Calculated properties

- Co2NiIr2Al5 (P1), P1 order: DFT-r2SCAN calculated VBM–CBM gap 0.00 eV
- monoclinic Mg₅FeS₆ (C2/m): DFT-PBEsol electronic density of states near the Fermi level (within about 0.4 eV) 0.305 states/eV per atom, DOS spin polarization near EF -98.54 %, largest single-site spin moment (m_max) 3.257 μB
- hexagonal MoTaS₂Se₂ (P6̄m2), +0.8% equibiaxial strain in (0001): r2SCAN+D3(BJ) mean atomic volume 20.2 Å3/atom
- monoclinic InGeSb (Cm): DFT-r2SCAN bulk modulus 41 GPa
- Co5Si (P-62m): MVS net magnetization 1.36 μB per atom
- tetragonal Pt₄S (P4̄2₁c), under 10 GPa: HSEsol electronic density of states near the Fermi level (within about 0.2 eV) 0.253 states/eV per atom
- Sr2Nb2O7 (C2/m): evGW0@r2SCAN calculated direct gap Eg,dir 6.604 eV; vs experiment: Sr2Nb2O7 (layered perovskite, Cmc21): band gap = 3.9 eV
- hexagonal AgHF₂ (P6₃/mmc): SevenNet-0 (machine-learned potential) bulk modulus 36 GPa